{"formula": "cubic ZrRu3C", "sg": "Pm-3m", "xc": "r²SCAN", "phonon free energy at 50 K [meV/atom]": 48, "phonon free energy at 100 K [meV/atom]": 46, "phonon free energy at 200 K [meV/atom]": 33, "phonon free energy at 298 K [meV/atom]": 11, "phonon free energy at 600 K [meV/atom]": -98, "phonon free energy at 1000 K [meV/atom]": -299}